Calculated properties

DFT-HSE06 gives F₅Fe₃O (Pm) a max. abs. magnetic moment per Fe atom (within atomic spheres) of 3.99 μB and a max. abs. magnetic moment per O atom (within atomic spheres) of 0.29 μB.
r2SCAN+rVV10 gives Cs₄O₄Sn (P2₁/c) an elastic tensor component C44 of 8.4 GPa, an elastic tensor component C55 of 13.3 GPa, an elastic tensor component C66 of 6.3 GPa, an elastic tensor component C15 of -2.1 GPa, an elastic tensor component C25 of -0.9 GPa and an elastic tensor component C35 of 0.1 GPa.